First-principles data

When PtTi3C [Cmcm, No. 63] is calculated with r2SCAN, the calculated band gap Eg is 0.0 eV.
When LaCu2SbAs [P4/nmm] is calculated with r2SCAN, the magnitude of CQ(Sb) is 24.6 MHz, the frequency of the uppermost Sb NQR line is 7.38 MHz, the Vzz(As) is -12.4 ×10²¹ V/m², the quadrupole asymmetry parameter for arsenic is 0.00, the magnitude of CQ(As) is 93.6 MHz and the frequency of the uppermost As NQR line is 46.8 MHz.
When BaLiSbSe3 [Pbam, No. 55] is calculated with r²SCAN+rVV10, the formation enthalpy is -1.3 eV atom⁻¹.
We ran r²SCAN+rVV10 on Cd2GeSe4 [I-42m, No. 121] and found that its formation enthalpy is -0.5 eV atom⁻¹.